Computed values

## AlIn5P5Sb [Pmm2], +2% axial strain in the [100] direction
MACE-MPA-0 (machine-learned potential) results
volume: 27.1 Å³ per atom

## GeSe2 [I-42d], -1% biaxial strain in the (110) plane
MACE-MPA-0 (machine-learned potential) results
volume: 28.5 Å³ per atom

## Pb2IrLa [Cmcm]
DFT-PBEsol results
volume: 26.4 Å³ per atom

## VTaSi2As2 [P4mm]
DFT-HSE06 results
volume: 15.0 Å³ per atom

## CuMo2Al3 [P4/mmm], under biaxial strain of -1% in the (001) plane
PET-OMAD-S (machine-learned potential) results
volume: 14.5 Å³ per atom

## ZnHg2Cd2Se5 [I-4m2]
Stillinger-Weber (force field) results
volume: 26.8 Å³ per atom

## ZnAg2SiS4 [Pc], +1.5% axial strain in the [010] direction
PET-OMAD-S (machine-learned potential) results
volume: 20.3 Å³ per atom

## Zn2SbTi3O8 [R-3m], under biaxial strain of +2% in the (10-10) plane
DFT-PBEsol results
volume: 11.6 Å³ per atom